Within scalar-relativistic Hartree-Fock, the Ti–Sb pair (neutral atoms, isolated) (lowest-energy state found, zero impact parameter, as a function of c.m. collision energy) (remark: not checked against measurements) is found to have an internuclear separation at closest approach for E = 1000 eV of 0.610 angstrom and an internuclear separation at closest approach for E = 3000 eV of 0.4233 angstrom.
Within scalar-relativistic LDA, an isolated pair of neutral Zr and Re atoms (lowest electronic state found, head-on collision, by centre-of-mass energy) (remark: not checked against measurements; lacks spin-orbit coupling, which matters here) is found to have an internuclear separation at closest approach for E = 1 eV of 1.617 angstrom, an internuclear separation at closest approach for E = 3 eV of 1.579 angstrom, an internuclear separation at closest approach for E = 10 eV of 1.492 angstrom, an internuclear separation at closest approach for E = 30 eV of 1.353 angstrom and an internuclear separation at closest approach for E = 100 eV of 1.146 angstrom.
an isolated pair of neutral Ti and In atoms (lowest electronic state found, head-on collision, by centre-of-mass energy) was studied in scalar-relativistic ωB97M-V (remark: not checked against measurements), where its internuclear separation at closest approach for E = 1000 eV equals 0.605 angstrom and its internuclear separation at closest approach for E = 3000 eV equals 0.4178 angstrom.
the Al–Mo pair (neutral atoms, isolated) (lowest-energy state found, zero impact parameter, as a function of c.m. collision energy) was studied in scalar-relativistic CCSD(T) (remark: not checked against measurements), where its internuclear separation at closest approach for E = 1 eV equals 1.954 angstrom, its internuclear separation at closest approach for E = 3 eV equals 1.783 angstrom, its internuclear separation at closest approach for E = 10 eV equals 1.532 angstrom, its internuclear separation at closest approach for E = 30 eV equals 1.284 angstrom, its internuclear separation at closest approach for E = 100 eV equals 1.007 angstrom and its internuclear separation at closest approach for E = 300 eV equals 0.744 angstrom.
the H–Ar pair (neutral atoms, isolated) (lowest-energy state found, zero impact parameter, as a function of c.m. collision energy) was studied in scalar-relativistic CCSD(T) (remark: not checked against measurements), where its internuclear separation at closest approach for E = 1 eV equals 1.685 angstrom, its internuclear separation at closest approach for E = 3 eV equals 1.283 angstrom, its internuclear separation at closest approach for E = 10 eV equals 0.890 angstrom, its internuclear separation at closest approach for E = 30 eV equals 0.653 angstrom, its internuclear separation at closest approach for E = 100 eV equals 0.4354 angstrom and its internuclear separation at closest approach for E = 300 eV equals 0.2562 angstrom.
the Kr–Os pair (neutral atoms, isolated) (lowest-energy state found, zero impact parameter, as a function of c.m. collision energy) was studied in scalar-relativistic Hartree-Fock (remark: not checked against measurements), where its internuclear separation at closest approach for E = 300 eV equals 0.942 angstrom, its internuclear separation at closest approach for E = 1000 eV equals 0.693 angstrom and its internuclear separation at closest approach for E = 3000 eV equals 0.511 angstrom.
the Ta–Ir pair (neutral atoms, isolated) (lowest-energy state found, zero impact parameter, as a function of c.m. collision energy) was studied in scalar-relativistic r²SCAN (remark: not checked against measurements), where its internuclear separation at closest approach for E = 300 eV equals 0.984 angstrom, its internuclear separation at closest approach for E = 1000 eV equals 0.762 angstrom and its internuclear separation at closest approach for E = 3000 eV equals 0.580 angstrom.
an isolated pair of neutral N and W atoms (lowest electronic state found, head-on collision, by centre-of-mass energy) was studied in scalar-relativistic LDA (remark: not checked against measurements; lacks spin-orbit coupling, which matters here), where its internuclear separation at closest approach for E = 1 eV equals 1.263 angstrom, its internuclear separation at closest approach for E = 3 eV equals 1.235 angstrom, its internuclear separation at closest approach for E = 10 eV equals 1.160 angstrom, its internuclear separation at closest approach for E = 30 eV equals 1.033 angstrom and its internuclear separation at closest approach for E = 100 eV equals 0.845 angstrom.